Calculated properties

## indium aluminum nitride (InAl7N8) (space group Cm), As_Al, an ordered alloy, on the 2a site with 4 N neighbours at a mean 1.91 Å
HSE results
nearest-neighbour As–N distance, charge state -2: 1.99 Å
displacement of As from the lattice site in charge state -2: 0.55 Å

## Al7BN8 (space group Cm), As on B's site, an ordered alloy
HSE results
remark: this charge state isn't settled
nearest-neighbour As–N distance, charge state -4: 1.97 Å
displacement of As from the lattice site in charge state -4: 0.21 Å